When an ordered monolayer of the phosphonic acid C4H11O3P (R-PO(OH)2 → RPO3* + H2, R = butyl) on adsorbate-free Co(0001) surface (3.17 molecules per nm², 1 per cell) is calculated with BEEF-vdW on rev-vdW-DF2 geometries (remark: not checked against measurements; uncertain by about 0.2 μB), the change in spin moment of the ferromagnetic slab upon adsorption is 0.4 μB per molecule.